When hexagonal C3Ca3N3Rh (P63/m) is calculated with DFT-r2SCAN, the Rh 4d orbital occupancy per atom is 8.1, the barycentre of the filled part of the Rh 4d band referenced to the valence band edge Ev is -3.27 eV, the C 2p orbital occupancy per atom is 2.8, the barycentre of the filled part of the C 2p band referenced to the valence band edge Ev is -5.94 eV, the N 2p orbital occupancy per atom is 4.0 and the barycentre of the filled part of the N 2p band referenced to the valence band edge Ev is -5.44 eV. When monoclinic BBaBiS4 (P21/m) is calculated with r2SCAN shifted to the HSE06 gap, the refractive index n for 589 nm light polarised almost normal to the a–b plane is 2.88, the n (E ∥ b, λ = 589 nm) is 2.98 and the refractive index at 589 nm in a direction 8° from the a axis is 3.01. We ran DFT-r2SCAN on tetragonal intermetallic Ti4Ni3Ru (P4/mmm) and found that its average volume per atom is 14 Å^3/atom. We ran DFT-r2SCAN on orthorhombic intermetallic Y5HfRh6 (Immm) and found that its colour parameter L* is 72, its a* value is 5, its CIE 1976 b* coordinate is 14 and its CIELAB chroma is 15. We ran DFT-r2SCAN on orthorhombic intermetallic Sr4Pd3Cu (Pmm2) and found that its elastic tensor component C11 is 61.7 GPa, its elastic tensor component C12 is 30.3 GPa, its elastic tensor component C13 is 25.8 GPa, its elastic tensor component C22 is 63.6 GPa, its elastic tensor component C23 is 31.7 GPa and its elastic tensor component C33 is 54.5 GPa. We ran DFT-r2SCAN on AgZn2AlO4 (I-42m) and found that its average atomic basin volume of silver from Bader analysis is 18.3 Å3, its average atomic basin volume of zinc from Bader analysis is 10.4 Å3, its average atomic basin volume of aluminum from Bader analysis is 3.5 Å3 and its average atomic basin volume of oxygen from Bader analysis is 13.6 Å3. When trigonal caesium hexahydroperoxostannate (P-3) is calculated with r2SCAN+rVV10, the DOS effective mass md* of the conduction band is 3.4 m0, the electron effective density of states (Nc) at room temperature is 1.6e+20 per cm³, the gap to the next-higher conduction band is 1.05 eV, the hole eff. mass is 7.9 m0, the hole density-of-states effective mass is 15 m0 and the hole effective density of states (Nv) at room temperature is 1.5e+21 per cm³. We ran DFT-HSE06 on rhombohedral gallium tin bromide (GaSnBr3) (R3c) and found that its computed minimum vertical gap between the valence and conduction bands is 3.66 eV, its computed Eg (with SOC) is 3.37 eV and its computed minimum direct band gap with spin-orbit coupling is 3.42 eV. We ran DFT-r2SCAN on RbRuO4 (I41/a) and found that its conduction-band effective mass is 6.70 m0. We ran DFT-r2SCAN on cubic intermetallic LaYMgZn (F-43m) and found that its spectral reflectance R(λ) at 450 nm is 57 %, its spectral reflectance R(λ) at 550 nm is 52 %, its spectral reflectance R(λ) at 633 nm is 56 % and its spectral reflectance R(λ) at 650 nm is 56 %. We ran r2SCAN + spin-orbit coupling on beta-zinc pyrovanadate and found that its energy separation of the spin-split valence bands is 0.00 meV, its valence-band linear Rashba/Dresselhaus spin-splitting coefficient is 0.00 eV Å, its CB spin splitting is 0.00 meV and its conduction-band spin-splitting coefficient α is 0.00 eV Å. When the 237Np nuclear gamma resonance (NGR) spectrum of monoclinic rubidium magnesium neptunium selenide (Rb3Mg2NpSe6) (C2/m) is calculated with r2SCAN+rVV10, the Np IS vs. NpAl2 is -14 mm/s.